{"formula": "a-Al2O3/a-In3GaZn2O8 interface with a nearby oxygen vacancy", "case": "1.3 angstroms inside the In3GaZn2O8 (amorphous) from interface 1", "xc": "HISS", "remark": "one site in one model; shallow levels aren't counted; a nearby site is lower; a lower state of another sort isn't counted; a lower structure may be missing", "lowest-formation-energy charge state across the whole amorphous In3GaZn2O8 band gap [e]": 2}
{"formula": "Si (silicon)", "case": "N–B complex (N_Si–B_Si), ground-state structure at each charge state q", "xc": "HSE06", "ε(0/-1) − E_VBM at ΔV/V = -1.5% (hydrostatic) [eV]": 0.946, "ε(0/-1) − E_VBM at ΔV/V = +1.5% (hydrostatic) [eV]": 0.980, "ε(0/-1) − E_VBM at -2% (001) biaxial strain, lowest-energy orientation [eV]": 0.833, "thermodynamic transition level (0/-1) relative to the valence band maximum, uniaxial stress along [110] giving -1% strain, energetically preferred orientation [eV]": 0.879, "thermodynamic transition level (0/-1) relative to the valence band maximum, uniaxial stress along [110] giving +1% strain, energetically preferred orientation [eV]": 0.927}
{"formula": "pair of neutral C and Sn atoms in vacuum", "case": "classical trajectories on the repulsive branch of the lowest potential curve found, at the stated c.m. energy", "xc": "scalar-relativistic LDA", "remark": "not checked against measurements", "momentum-transfer cross section at 100 eV [Å²]": 2.67, "momentum-transfer cross section at 300 eV [Å²]": 1.55, "momentum-transfer cross section at 1000 eV [Å²]": 0.755, "momentum-transfer cross section at 3000 eV [Å²]": 0.329}
{"formula": "beta-silicon nitride", "case": "H–P complex (H_i–P_Si), charge +1, spin 1/2, about C1 symmetry, nucleus: H with 5 N at 2.41 to 2.75 Å and 3 Si at 2.66 to 2.70 Å, part of the defect and with the most spin", "xc": "PBEsol on HSE06 geometries", "remark": "this charge is never the stable one", "¹H isotropic hyperfine coupling constant [MHz]": 1255, "¹H anisotropic hyperfine constant b (A∥ = a + 2b) [MHz]": 0.95, "atomic spin population (Voronoi partitioning) [electrons]": 0.768}
{"formula": "a-InGaZnO4 (6.9 OH/nm²)", "case": "reaction [C6H6N]* + HfCl4 → Cl* + [C6H6N]HfCl3 at a full inhibitor layer of aniline (bound by aniline + OH* → C6H6N* + H2O; 4.3 per nm²), 1.16 nm² supercell, gas pressure 10 Pa", "xc": "transition-state theory on optB88-vdW//r²SCAN+rVV10", "remark": "not checked against measurements; one patch of a glass that a learned potential made; the slab has a lower form; with estimated vibrations", "log10 of the net turnover frequency in s⁻¹ at 150 °C, neglecting competing reactions": -7.7, "log10 of the net turnover frequency in s⁻¹ at 250 °C, neglecting competing reactions": -6.4, "log10 of the net turnover frequency in s⁻¹ at 350 °C, neglecting competing reactions": -5.6}
{"formula": "clean tungsten (110) surface", "case": "ordered monolayer of the phosphonic acid C10H6F17O3P (R-PO(OH)2 → RPO3* + H2, R = 1H,1H,2H,2H-perfluorodecyl)", "xc": "BEEF-vdW on rev-vdW-DF2 geometries", "remark": "not checked against measurements; a small difference, which magnifies errors", "differential reaction energy per molecule from 2.36 to 2.83 molecules/nm² (negative = favorable) [eV]": -4.0, "differential reaction energy per molecule from 2.83 to 3.54 molecules/nm² (negative = favorable) [eV]": -3.8}
{"formula": "a-SiO2 (4.1 OH/nm²)", "case": "MoCl5 adsorbed on a full inhibitor layer of (tert-butyl)(dimethylamino)dimethylsilane (bound by SiMe2(tBu)(NMe2) + H* → SiC6H15* + C2H7N; 2.1 per nm²), less one molecule per cell,, in-plane cell area 1.45 nm²", "xc": "optB88-vdW//r²SCAN+rVV10", "remark": "not checked against measurements; one patch of a glass that a learned potential made; the slab has a lower form", "adsorption energy for molecular (undissociated) adsorption, negative if favorable [eV]": -0.93}
{"formula": "hydroxylated monoclinic ZrO2(-111) with 4.5 bridging OH nm⁻²", "case": "reaction O-H* + Ru(dmbd)(CO)3 → O-Ru(CO)3(dmbd·H)* (Ru(dmbd)(CO)3 = tricarbonyl(2,3-dimethylbutadiene)ruthenium), in-plane cell area 1.33 nm²", "xc": "ωB97M-V//r²SCAN+rVV10", "remark": "r2SCAN+rVV10 missed its lab check on barriers; a higher saddle may lie on the way; a lower path may exist", "activation barrier relative to the adsorbed state [eV]": 1.77, "energy of the transition state with respect to the separated reactants [eV]": 0.74}